Calculated properties

## PdAg₇ in No. 225
Meep, on r2SCAN results
wire grid's extinction ratio at 365 nm: 12.8 dB
wire grid's transmittance at 365 nm: 57 %

## CrB-type ZrAl
Meep, on r2SCAN results
wire grid's extinction ratio at 365 nm: 29.8 dB
wire grid's transmittance at 365 nm: 65 %

## Hf₂GeN in No. 194
Meep, on r2SCAN results
wire grid's extinction ratio at 365 nm: 29.8 dB
wire grid's transmittance at 365 nm: 67 %

## Sr₃Rh₈B₆ in No. 69
Meep, on r2SCAN results
wire grid's extinction ratio at 365 nm: 23.4 dB
wire grid's transmittance at 365 nm: 65 %